formula, space group, case, method, remark, result
low quartz (SiO2), -, "silver interstitial defect, total magnetization (μB): 1 for q = +2, 0 for q = +1", HSE06, -, transition level above valence band (+2/+1) 0.19 eV; transition level below conduction band (+2/+1) 7.64 eV
orthorhombic Rh1 Si1, Pnma, "O bound to the Rh vacancy, O neighboring 3 Si, incl. Rh vacancy formation, μ_O from H2O with H2 as product, μ_Rh from pure Rh", RPBE on rescaled r²SCAN geometries, not checked against measurements, solution energy (without zero-point energy) 2.95 eV; solution energy (with zero-point energy from r2SCAN) 2.75 eV
gaseous InMe2(CO), -, name: carbonyldimethylindium, ωB97M-V//ωB97X-D3(BJ), not checked against measurements, adiabatic ionization energy 5.58 eV
gaseous Ag(dmae)⁻, -, "doublet, rearranged, anion of: (2-dimethylaminoethoxo)silver", ωB97X-D3(BJ), -, Ag-O distance 2.173 Å; Ag-N distance 4.328 Å
an adlayer of RhCp on Rh(211), -, 1.78 nm² cell, rev-vdW-DF2, -, work function (0.6 per nm²) 4.62 eV; mean Bader charge per adsorbate (0.6 per nm²) 0.24 e; work function (1.1 per nm²) 4.25 eV; mean Bader charge per adsorbate (1.1 per nm²) 0.06 e; work function (1.7 per nm²) 4.14 eV; mean Bader charge per adsorbate (1.7 per nm²) -0.12 e
reaction Ta(N(CH3)2)2(NH2)* + H* → Ta(N(CH3)2)(NH2)* + HN(CH3)2* on N-terminated ε-TaN(10-11), -, -, r²SCAN+rVV10//rev-vdW-DF2, this method puts whole depositions too far uphill, reaction energy (each species adsorbed separately) 0.60 eV
GB diffusion of S in the Σ5 (210)[001] symmetric tilt GB of fcc Ag, -, -, r2SCAN, this method missed its lab check; may depend on the cell's width, migration barrier of the pair of substitutional S and a vacancy on Ag sites (along [001]) 0.52 eV; migration barrier of the pair of substitutional S and a vacancy on Ag sites (along [1-20]) 0.64 eV; migration barrier of the S interstitial or interstitialcy (along [001]) 0.49 eV
tetragonal Au1 Cu1, P4/mmm, slip by 1/2[10-1] on the (111) plane, r2SCAN, not checked against measurements, unstable stacking fault energy (relaxed only along the normal) 263 mJ/m²; fraction of the slip at the energy's maximum (relaxed only along the normal) 0.5; greatest restoring stress (relaxed only along the normal) 3.30 GPa; fault energy after the whole slip (relaxed only along the normal) 178 mJ/m²
elementary step WOI4* + * → WOI3* + I* on tetragonal WSi2(112) with Si termination, -, -, r²SCAN+rVV10//rev-vdW-DF2, the same calculation in rev-vdW-DF2 missed its lab check; the surface itself rearranges, activation barrier from the adsorbed reactant 0.17 eV; energy of the transition state relative to the gas-phase reactant -3.94 eV
RuHCl⁺ → Cl⁺ + RuH in the gas phase, -, -, ωB97M-V//ωB97X-D3(BJ), not checked against measurements, dissociation energy at 0 K 7.96 eV
SiH2CH3 adsorbed on Si-terminated TiSi(210) (axes b < c < a), -, -, r²SCAN+rVV10//rev-vdW-DF2, the same calculation in rev-vdW-DF2 missed its lab check, "formation energy (against CH4(g), SiH4(g) and H2(g)) -0.87 eV"
the gas-phase abstraction IrH(CO)4 + OH → Ir(CO)4 + H2O, -, -, transition-state theory with Eckart tunneling on PW6B95-D3(BJ)//ωB97X-D3(BJ), "not checked against measurements; overstated, as the saddle lies below the reactants; strong spin-orbit coupling is left out", "log10 of the rate constant in cm³ molecule⁻¹ s⁻¹ (100 °C, high-pressure limit) -10.9; log10 of the rate constant in cm³ molecule⁻¹ s⁻¹ (200 °C, high-pressure limit) -11.1; log10 of the rate constant in cm³ molecule⁻¹ s⁻¹ (300 °C, high-pressure limit) -11.2; log10 of the rate constant in cm³ molecule⁻¹ s⁻¹ (400 °C, high-pressure limit) -11.3"
the gas-phase dissociation AsH2(CF3) → AsH2 + CF3, -, -, PBE0-D3(BJ)//ωB97X-D3(BJ), not checked against measurements, bond dissociation energy at 0 K 2.60 eV
SiCl3N(C(CH3)(NCH(CH3)2))(CH(CH3)2)* dissociation on Si-terminated NiSi2(111) (forming SiCl2N(C(CH3)(NCH(CH3)2))(CH(CH3)2)* + Cl*), -, -, rev-vdW-DF2, "not checked against measurements; a lower, chelated state may have been missed", reaction energy (each species adsorbed separately) -1.14 eV
Al1 N1, -, "carbon-for-nitrogen substitution complexed with a nitrogen monovacancy, charge -1, spin 1/2, about Cs symmetry, nucleus: N with 4 Al at 1.87 to 1.90 Å, 1.9 Å from the atom with the most spin, mean of 2 alike", r²SCAN on HSE06 geometries, in a test radical the isotropic part was over 25% off the all-electron value, isotropic ¹⁴N hyperfine coupling a 16.3 MHz; axial ¹⁴N hyperfine coupling b (A∥ = a + 2b) 1.61 MHz
clean TiN(100), -, "reaction [C6H6N]* + Ru(tmm)(CO)3 → [C6H6N]Ru(tmm)(CO)2* + CO (Ru(tmm)(CO)3 = tricarbonyl(trimethylenemethane)ruthenium) at a full inhibitor layer of aniline (bound by aniline → C6H6N* + ½ H2; 4.5 per nm²), less one molecule per cell,, 1.78 nm² supercell, gas pressure 10 Pa", transition-state theory on rev-vdW-DF2//r²SCAN+rVV10, not checked against measurements; an unconfirmed saddle; with estimated vibrations, log10 of the rate constant of the reaction from the adsorbed state in s⁻¹ (250 °C) -9.2
solid Fe(C7H7O)2 (C7H7O has SMILES CC([O-])=C1C=CC=C1), -, "molecular crystal, SG P21/c, 4 f.u./primitive cell", rev-vdW-DF2, -, density 1.640 g/cm³; lattice constant along the unique axis 12.800 Å; lowest optical phonon wavenumber at Γ 23 cm-1
Si, -, "sulfur at a substitutional site complexed with a nickel interstitial defect, total magnetization (μB): 0 for q = +2, 1 for q = +1", HISS, "such barriers missed their lab check, and real ones can be far lower", classical capture barrier from the configuration-coordinate curves (hole capture at charge +1) 0.09 eV; Marcus capture barrier (hole capture at charge +1) 0.24 eV
bulk LaF3, P-3c1, etch reaction LaF3(s) + 2 pyridine(g) → LaF3(py)2(g) (py = pyridine), ωB97M-V//r²SCAN+rVV10, only r2SCAN+rVV10 has a lab check's verdict, overall reaction energy per atom removed 2.71 eV
transformation of H2O plus SiCl3(OH) into HCl plus SiCl2(OH)2 under aqueous conditions, -, "1 M undissociated species in pure water, implicit solvent only", ωB97M-V/SMD//B3LYP-D4, checked against only a few measurements, Gibbs energy of reaction at 25 °C -23.2 kJ/mol; electronic energy of reaction -10.7 kJ/mol
β-Si3N4, -, "zinc-for-silicon substitution, q = -2, defect density 1×10²⁰ cm⁻³, without phonon-carrier scattering, orientational average", PBEsol (partly with r²SCAN force constants) + T-matrix and Boltzmann transport, the same calculation in r2SCAN missed its lab check on dopants that give free carriers; the defect's scattering is probably a little low; may not be converged in the phonon mesh; this method makes the pure crystal's conductivity far too high, added thermal resistivity at 300 K 9.4 m K/kW
interstitial F in amorphous In-Ga-Zn oxide (In:Ga:Zn = 4:1:1), -, "Fermi level at the conduction band minimum, against ½F2", HISS, a learned potential made the glass; not checked against measurements, standard deviation over sites of the formation energy (charge -1) 0.27 eV
bare Pt(111) surface, -, "reaction HfCpCl3 → HfCl3* + C5H5* (HfCpCl3 = trichloro(cyclopentadienyl)hafnium), 1.07 nm² supercell, gas pressure 10 Pa", transition-state theory on r²SCAN+rVV10, this method missed its lab check on sticking probabilities; a lower path may exist; its electronic state is in doubt; the saddle covers only part of the step; with estimated vibrations, Arrhenius activation energy of the reaction from the adsorbed state (250 °C) 0.65 eV; log10 of the prefactor of the reaction from the adsorbed state in s⁻¹ (250 °C) 12.7; log10 of the rate constant of the reaction from the adsorbed state in s⁻¹ (250 °C) 6.4; log10 of the reverse rate constant in s⁻¹ (250 °C) -9.2; log10 of the reaction probability per collision (250 °C) 0.0
CH4 on hydroxylated monoclinic HfO2(001) with 7.6 bridging OH per nm², -, "molecular adsorption, coverage 0.95 nm⁻²", r²SCAN+rVV10, not checked against measurements, adsorption energy (negative if bound) -0.24 eV
amorphous In-Ga-Zn oxide (In:Ga:Zn = 1:3:2), -, "O atom (bonded to 2 Ga and 1 Zn; 2.79 Å from the defect) at interstitial H (charge -1; as H on metal; nearest metals Zn at 1.7 Å, Zn at 2.1 Å, Ga at 2.5 Å, In at 3.2 Å and Zn at 3.4 Å)", r2SCAN, such values missed their lab check; a learned potential made the glass; usually not the lowest form at this charge, quadrupole coupling C_Q of ¹⁷O -3.82 MHz; field-gradient asymmetry η 0.87
C₃≡Si• defect near the nitrided SiO2/4H-SiC interface on the (0001) and (000-1) faces, -, "0.7 Å into the 4H-SiC from interface 1, the Si face, (0001), of 4H-SiC against nitrided SiO2, total charge 0, reaction: Si-H + H′2 → Si-H′ + HH′", r2SCAN, one path at one site in one model; the same calculation in HSE06 missed its lab check, forward barrier 2.43 eV; reverse barrier 2.43 eV; reaction energy (final less initial state) 0.00 eV
Mo(cyclo[CCHCHCHCH])Cp adsorbed on Mo/N-terminated β-Mo2N(001), -, -, rev-vdW-DF2, -, shortest bond from adsorbate Mo to surface N 2.10 Å; shortest bond from adsorbate Mo to surface Mo 2.53 Å; shortest bond from adsorbate C to surface Mo 2.23 Å; shortest bond from adsorbate H to surface Mo 2.09 Å; longest C-C bond length within the adsorbate 1.49 Å; C-H bond length within the adsorbate 1.15 Å
"amorphous mixed oxide of indium, gallium and zinc in the atomic proportions 2:3:1", -, "In atom (bonded to 4 O; 3.73 Å from the defect) at interstitial H (charge +1; as a hydroxyl; nearest metals Ga at 2.4 Å, In at 2.6 Å, In at 2.9 Å, Zn at 3.0 Å and Ga at 3.1 Å)", r2SCAN, "not checked against measurements; a learned potential made the glass; includes a lasting rearrangement of the glass; without the cell's charged background, about 0.2 eV higher per unit of positive charge; with the core hole its sign may differ", initial-state In 1s binding-energy shift (relative to its element's mean in the defect-free film) 0.49 eV; initial-state In 1s binding-energy shift (relative to the same atom without the defect) 0.07 eV
bixbyite In2O3, Ia-3, "diffusion of the Sn_In-V_In complex, path: the lowest for long-range travel, charge -2", PBEsol, a rival form or path lies close; not checked against measurements, lowest principal value of the saddle's elastic dipole less the ground state's orientation average (positive if it expands the crystal) -5.4 eV; middle principal value of the saddle's elastic dipole less the ground state's orientation average (positive if it expands the crystal) 2.0 eV; highest principal value of the saddle's elastic dipole less the ground state's orientation average (positive if it expands the crystal) 6.4 eV
monoclinic P21/c HfO2 with 3.12% Sn substitution on the cation sublattice and 3.12% uncompensated vacancies on the O sublattice, -, "zero pressure, one Hf31SnO62 SQS", r2SCAN, not checked against measurements, energy relative to the polar Pca21 phase -65.2 meV per formula unit
an isolated pair of neutral Cr and Mo atoms, -, "lowest electronic state found, classical scattering by the repulsive part of the potential, by centre-of-mass energy", scalar-relativistic LDA, not checked against measurements, momentum-transfer cross section (at 100 eV) 3.44 Å²; momentum-transfer cross section (at 300 eV) 2.30 Å²; momentum-transfer cross section (at 1000 eV) 1.33 Å²; momentum-transfer cross section (at 3000 eV) 0.690 Å²
amorphous Al2O3 sandwiched between TiN(001) electrodes with 5.2 additional O atoms/nm², -, Ti atom (bonded to 6 O at 1.89 to 2.21 Å and 1 N at 2.16 Å; bonded to the added O; 2.0 Å into the amorphous Al2O3 from the electrode's outer plane) at interstitial O (2.1 Å into the amorphous Al2O3 from the electrode's outer plane) in a stack, LAK ΔSCF on r²SCAN geometries, "atoms' shifts narrowly missed their lab check; one small model of the interface; the stack has a lower, rebuilt form; includes a wider rearrangement of the stack; atoms move off their sites; a final state screened by an electron from the metal, up to 1 eV under the poorly screened one", core-level Ti 2p binding-energy shift (relative to the same atom without the defect) 0.60 eV